Computed values

1. Pd2Ni4ZnCd5 (#139), pressurized to 4.5 GPa: GGA-PBEsol density of states within about 0.4 eV of the Fermi level 0.398 states/eV per atom
2. Na2CdTiO4 (I-4): MS-PBEl volume 16 Å³ per atom